Calculated properties

* sapphire (Al2O3), Hf_Al–O_i center, charge +2, spin 1/2, about C1 symmetry, nucleus: Al with 6 O at 1.75 to 1.93 Å, 1.78 Å from the atom with the most spin: r2SCAN on HSE06 geometries quadrupole coupling constant CQ(²⁷Al) -10.7 MHz, net spin within the atom's Voronoi cell -0.007 electrons
* wurtzite AlN (space group P63mc), O on N's site next to O on N's site, charge +1, spin 1/2, about Cs symmetry, nucleus: Al with 4 N at 1.88 to 1.90 Å, 5.3 Å from the atom with the most spin: HSE06 hybrid DFT (remark: this charge is never the stable one) quadrupole coupling constant CQ(²⁷Al) -1.60 MHz, η_EFG 0.84, net spin within the atom's Voronoi cell 0.013 electrons, site-projected net spin of s character (PAW sphere) 0.004 electrons, local p-channel spin population (PAW-sphere projection) 0.004 electrons, d-projected spin magnetization within the atom's PAW sphere 0.001 electrons